- YbNi2Si2 [I4/mmm], biaxially strained by +1.5% in the (100) plane, cell otherwise fixed: HSE06 hybrid DFT calculated band-gap energy 0.00 eV
- LiTaN2 [I-42d], using the LiVN2 cell parameters: revTPSS calculated band-gap energy 1.95 eV
- Ga5Al2As4Sb3 [R3m], -1.5% biaxial strain parallel to (10-10): GAM calculated band-gap energy 0.00 eV
- AlB4N5 [I-4], at 2 GPa: HSE06 hybrid DFT calculated band-gap energy 5.39 eV
- Ba2Sr2AsSbI2 [P2/m]: DD-RSH-CAM calculated band-gap energy 1.98 eV
- Ti2BiAs3 [Fmm2]: r²SCAN+rVV10 calculated band-gap energy 0.00 eV
- La2NiGaC [P4/mmm]: PBEsol+DMFT calculated band-gap energy 0.00 eV
- InGa2Al3As6 [P3m1], biaxially strained by +4.5% in the (0001) plane, cell otherwise fixed: DD-r²SCANH calculated band-gap energy 1.01 eV